Computed values

When the gas-phase dissociative electron attachment e⁻ + Si(OMe)3(dmae) → Si(OMe)2(dmae) + OCH3⁻ (dmae: 2-dimethylaminoethoxo) is calculated with PBE0-D3(BJ)//ωB97X-D3(BJ) (remark: not checked against measurements), the thermodynamic threshold (T = 0 K) is 3.44 eV.
When the gas-phase dissociative ionization e⁻ + SiH(NMe2) → SiH + NMe2⁺ (rearranged) + 2 e⁻ is calculated with PBE0-D3(BJ)//ωB97X-D3(BJ) (remark: not checked against measurements), the thermodynamic threshold (T = 0 K) is 9.82 eV.